DFT results

Task: estimate the GGA-PBE result for MoTeO6 in Pmn21 (-1% equibiaxial strain in (010)) (remark: doubtful).
Answer: electronic DOS in a window of about ±0.4 eV centered on the Fermi energy 0.183 states/eV per atom

Q: What does LDA give for ordered SnMoS0.5Se3.5 in P3m1 (+1.6% equibiaxial strain in (11-20))?
A: The electronic DOS in a window of about ±0.4 eV centered on the Fermi energy is 0.387 states/eV per atom.

Task: estimate the GGA-PBEsol result for ordered Mg0.5Hg0.25Zn0.25O in Imm2.
Answer: electronic DOS in a window of about ±0.4 eV centered on the Fermi energy 0.065 states/eV per atom

Task: estimate the r²SCAN result for La7Ir3 in P63mc.
Answer: electronic DOS in a window of about ±0.4 eV centered on the Fermi energy 1.020 states/eV per atom

Task: estimate the GGA-PBE result for Fe5B2Sn in I4/mcm.
Answer: electronic DOS in a window of about ±0.4 eV centered on the Fermi energy 0.827 states/eV per atom, spin polarisation in the vicinity of the Fermi level -39.76 % and maximum local spin moment 2.131 Bohr magnetons

Task: estimate the GGA-PBEsol result for WMo3Si8 in C2/m.
Answer: electronic DOS in a window of about ±0.4 eV centered on the Fermi energy 0.122 states/eV per atom

Q: What does r²SCAN give for Ti2NbCo9 in Cmmm?
A: The electronic DOS in a window of about ±0.4 eV centered on the Fermi energy is 1.073 states/eV per atom.

Q: What does LDA give for AuBi in P4/nmm (cell parameters taken from InBi)?
A: The electronic DOS in a window of about ±0.4 eV centered on the Fermi energy is 0.730 states/eV per atom.

Task: estimate the GGA-PBE result for CuInAl in Amm2 (+0.5% [100] uniaxial strain).
Answer: electronic DOS in a window of about ±0.4 eV centered on the Fermi energy 0.346 states/eV per atom, E_strain 0.116 meV atom⁻¹ and uniaxial stress (tension positive) 0.463 GPa

Task: estimate the r²SCAN result for MoWO4 in Pc.
Answer: electronic DOS in a window of about ±0.4 eV centered on the Fermi energy 0.298 states/eV per atom

Task: estimate the GGA-PBEsol result for orthorhombic LaTiO3 in Pnma (remark: doubtful: the average over energy may be far from the value at the Fermi level itself, and can even change the other way).
Answer: electronic DOS in a window of about ±0.4 eV centered on the Fermi energy 0.431 states/eV per atom

Q: What does TPSS give for PbSi5C5Sn in P3m1 (remark: doubtful)?
A: The electronic DOS in a window of about ±0.4 eV centered on the Fermi energy is 0.153 states/eV per atom.

Q: What does LAK give for V3Al2N in P4132?
A: The electronic DOS in a window of about ±0.4 eV centered on the Fermi energy is 0.522 states/eV per atom.

Task: estimate the r²SCAN result for ordered Hf0.5Zr0.5N in P-3m1.
Answer: electronic DOS in a window of about ±0.4 eV centered on the Fermi energy 0.309 states/eV per atom

Task: estimate the r²SCAN result for NbSi2C3 in P3m1 (-1.2% equibiaxial strain in (11-20)).
Answer: electronic DOS in a window of about ±0.4 eV centered on the Fermi energy 0.274 states/eV per atom, E_strain 4.960 meV atom⁻¹ and mean biaxial stress (tension positive) -5.713 GPa

Task: estimate the GGA-PBE result for Ta3SnSe6 in P63/mcm (cell parameters taken from Ta3SnS6).
Answer: electronic DOS in a window of about ±0.4 eV centered on the Fermi energy 0.301 states/eV per atom

Q: What does GGA-PBEsol give for Li6SiWS8 in P-42m?
A: The electronic DOS in a window of about ±0.4 eV centered on the Fermi energy is 0.459 states/eV per atom.

Q: What does r²SCAN give for ReSSe in Imm2?
A: The electronic DOS in a window of about ±0.4 eV centered on the Fermi energy is 0.411 states/eV per atom, the spin polarisation in the vicinity of the Fermi level is 29.16 % and the maximum local spin moment is 0.777 Bohr magnetons.

Q: What does LDA give for α-pentatantalum trisilicide (+1.6% equibiaxial strain in (001))?
A: The electronic DOS in a window of about ±0.4 eV centered on the Fermi energy is 0.388 states/eV per atom.

Task: estimate the TPSS result for luberoite (Pt5Se4).
Answer: electronic DOS in a window of about ±0.4 eV centered on the Fermi energy 0.327 states/eV per atom

Q: What does r²SCAN+rVV10 give for Sb4SeS in P-3m1 (remark: doubtful)?
A: The electronic DOS in a window of about ±0.4 eV centered on the Fermi energy is 0.419 states/eV per atom.

Task: estimate the GGA-PBEsol result for Al8NAs4Sb3 in P3m1 (at 0.5 GPa).
Answer: electronic DOS in a window of about ±0.4 eV centered on the Fermi energy 0.087 states/eV per atom

Q: What does r²SCAN+rVV10 give for Ga3Ni3P4Cl4 in Imm2?
A: The electronic DOS in a window of about ±0.4 eV centered on the Fermi energy is 0.277 states/eV per atom.

Q: What does GFN1-xTB (tight binding) give for Mo6SnS8 in R-3 (-0.8% equibiaxial strain in (10-10))?
A: The electronic DOS in a window of about ±0.4 eV centered on the Fermi energy is 0.600 states/eV per atom, the E_strain is 1.242 meV atom⁻¹ and the mean biaxial stress (tension positive) is -1.384 GPa.

Task: estimate the GGA-PBE result for PdPt2Te3 in Cmc21 (-1% equibiaxial strain in (001)).
Answer: electronic DOS in a window of about ±0.4 eV centered on the Fermi energy 0.538 states/eV per atom and mean biaxial stress (tension positive) -1.602 GPa

Q: What does optB86b-vdW give for NbSiCSn in P3m1?
A: The electronic DOS in a window of about ±0.4 eV centered on the Fermi energy is 0.610 states/eV per atom.

Task: estimate the r²SCAN result for WSnSe4 in Pmn21.
Answer: electronic DOS in a window of about ±0.4 eV centered on the Fermi energy 0.363 states/eV per atom

Task: estimate the GGA-PBEsol result for Zr6CN5 in C2/m.
Answer: electronic DOS in a window of about ±0.4 eV centered on the Fermi energy 0.284 states/eV per atom

Q: What does r²SCAN give for Sn3Si4C3Ge4 in R3m (at 2 GPa)?
A: The electronic DOS in a window of about ±0.4 eV centered on the Fermi energy is 0.259 states/eV per atom.

Task: estimate the r²SCAN result for InAl2GaN3Sb in P1.
Answer: electronic DOS in a window of about ±0.4 eV centered on the Fermi energy 0.129 states/eV per atom

Q: What does GGA-PBE give for Be12Ta in I4/mmm?
A: The electronic DOS in a window of about ±0.4 eV centered on the Fermi energy is 0.184 states/eV per atom.

Q: What does GGA-PBE give for ordered Sn0.25Si1.75GeC in P3m1?
A: The electronic DOS in a window of about ±0.4 eV centered on the Fermi energy is 0.139 states/eV per atom.